Calculated properties

compound & symmetry & theory & total magnetic moment per atom [μB/atom] \\
\hline
Cu$_{16}$BeGa$_6$ZrB$_8$S$_{32}$ & P$\bar{4}$, no. 81 & r2SCANh & 0.00 \\